Computed values

Crystal	System	Functional	Remark	Result
amorphous InGaZnO4 generated with a cooling rate of 3 K/ps	Ga atom (bonded to 5 O; to 4 O without the defect; 2.66 Å from the defect) at interstitial H (charge -1; as a hydroxyl; nearest metals Zn at 2.5 Å, Zn at 2.6 Å, Ga at 2.7 Å, Zn at 2.8 Å and Ga at 3.2 Å)	r²SCAN	such values missed their lab check; a learned potential made the glass; metals trap two of the electrons, and in HSE06 such forms are almost never as stable as charge +1; includes a lasting rearrangement of the glass	quadrupole interaction constant C_Q of the ⁷¹Ga nucleus -6.0 MHz; EFG asymmetry parameter η 0.23
the reaction SiICH3* → CH3* + SiI* on Si-terminated tetragonal WSi2(112)	-	rev-vdW-DF2	not checked against measurements	reaction energy relative to isolated adsorbed species, without coadsorbate interactions -0.18 eV
gaseous Hf(OSiH2OSiH2OH)(CH3O)(MeCp)2	-	ωB97X-D3(BJ)	-	permanent electric dipole moment (μ) 5.14 D
gas-phase dissociation AlMe2(CH2tBu) → AlMe(CH2tBu) + CH3	-	r2SCAN-D4//ωB97X-D3(BJ)	not checked against measurements	bond dissociation energy D_0 3.23 eV